Lu3Se2SF3 in R32, No. 155 / GGA-PBEsol / bulk elastic modulus: 108 GPa